Simulation summary

According to a mean-field microkinetic model on rev-vdW-DF2 (worse than guessing on published processes), thermal ALD of NiSi on Ni/Si-terminated NiSi(111) from Ni(dmap)2, then SiH4, then H2 (doses: 10 Pa for 2 s then 100 Pa for 10 s then 100 Pa for 10 s, with 5 s purges, dmap: 1-dimethylamino-2-propoxide) (remark: this model missed its lab check; the precursor already loosens a ligand as it lands; the model has no sink for the precursor's carbon, so any that stays limits growth; saturation is unsure, as dense layers rebuild the surface; self-limited growth, off the film's composition, with solid SiO2 favoured) has a net Ni growth per cycle (300 °C) of 1.6 atoms/nm², a net Si growth per cycle (300 °C) of 3.1 atoms/nm², a net Ni growth per cycle (400 °C) of 4.3 atoms/nm² and a net Si growth per cycle (400 °C) of 8.7 atoms/nm².

According to a mean-field microkinetic model on r²SCAN+rVV10//rev-vdW-DF2 (worse than guessing on published processes), thermal ALD of Ni2Si on Ni-terminated δ-Ni2Si(100) (axes b < a < c) from Ni(iPr-dad)2, then SiH4, then H2 (doses: 10 Pa for 2 s then 100 Pa for 10 s then 100 Pa for 10 s, with 5 s purges, iPr-dad: 1,4-diisopropyl-1,4-diazabutadiene) (remark: this model missed its lab check; growth from the precursor alone may be false; the model has no sink for the precursor's carbon, so any that stays limits growth; saturation is unsure, as dense layers rebuild the surface; no growth of Ni2Si, with solid Si3N4 favoured; that may be false, as this functional puts deposition too far uphill) has a net Ni growth per cycle (100 °C) of 0.00 atoms/nm² and a net Si growth per cycle (100 °C) of 0.00 atoms/nm².

According to a mean-field microkinetic model on rev-vdW-DF2 (worse than guessing on published processes), thermally driven ALD of NiSi2 on (111)-oriented, Si-terminated NiSi2 with the pulse sequence Ni(CH2CHCH2)Cp → SiH3N(CH3)2 (doses: 10 Pa for 2 s then 100 Pa for 10 s, with 5 s purges) (remark: this model missed its lab check; growth from the precursor alone may be false; the model has no sink for the precursor's carbon, so any that stays limits growth; self-limited growth, off the film's composition; the amount may depend on the film's assumed reach) has a net Ni growth per cycle (100 °C) of 8.4 atoms/nm² and a net Si growth per cycle (100 °C) of 9.1 atoms/nm².